Computed values

orthorhombic NaAg3Cl6 in Cmmm, No. 65 was studied in r²SCAN+rVV10, where its wavelength of the reflectance dip equals 700 nm and its dip reflectance equals 7 %.

rhombohedral Sc8C3ON3 in R-3m, No. 166 was studied in r2SCAN meta-GGA, where its wavelength of the reflectance dip equals 600 nm and its dip reflectance equals 30 %.

trigonal La2PdPt3Sn2 in P3m1, No. 156 was studied in r2SCAN meta-GGA, where its wavelength of the reflectance dip equals 570 nm and its dip reflectance equals 33 %.

Within r2SCAN meta-GGA, orthorhombic BaZnGa2Sn in Imm2, No. 44 is found to have a wavelength of the reflectance dip of 610 nm and a dip reflectance of 56 %.

Within r2SCAN meta-GGA, orthorhombic TaV4W3 in Pmmm, No. 47 is found to have a wavelength of the reflectance dip of 410 nm and a dip reflectance of 52 %.

Within r2SCAN meta-GGA, orthorhombic Sc6Pd5Sn in Cmmm, No. 65 is found to have a wavelength of the reflectance dip of 460 nm and a dip reflectance of 27 %.

Within r2SCAN meta-GGA, SrYSi3 in Cmcm is found to have a wavelength of the reflectance dip of 510 nm and a dip reflectance of 32 %.

tetragonal MgZr4Ru5 in P4/mmm, No. 123 was studied in r2SCAN meta-GGA, where its wavelength of the reflectance dip equals 540 nm and its dip reflectance equals 47 %.

Within r2SCAN meta-GGA, rhombohedral Au2GeBi in R-3m, No. 166 is found to have a wavelength of the reflectance dip of 540 nm and a dip reflectance of 74 %.

Within r²SCAN+rVV10, NaCl-type GdAs is found to have a wavelength of the reflectance dip of 440 nm and a dip reflectance of 33 %.

rhombohedral Ni3Au2Al2 in R-3m, No. 166 was studied in r2SCAN meta-GGA, where its wavelength of the reflectance dip equals 440 nm and its dip reflectance equals 40 %.

monoclinic Ta8Nb3 in C2/m, No. 12 was studied in r2SCAN meta-GGA, where its wavelength of the reflectance dip equals 560 nm and its dip reflectance equals 39 %.

orthorhombic AgPdO3 in Cmmm, No. 65 was studied in r2SCAN meta-GGA, where its wavelength of the reflectance dip equals 630 nm and its dip reflectance equals 37 %.

HfTi3N4 in Pm-3m was studied in r2SCAN meta-GGA, where its wavelength of the reflectance dip equals 420 nm and its dip reflectance equals 9 %.

Within r2SCAN meta-GGA, LaIrSn in P-62m is found to have a wavelength of the reflectance dip of 520 nm and a dip reflectance of 46 %.

Within r2SCAN meta-GGA, tetragonal Hf2NiRhCu2Al2 in P-4m2, No. 115 is found to have a wavelength of the reflectance dip of 560 nm and a dip reflectance of 38 %.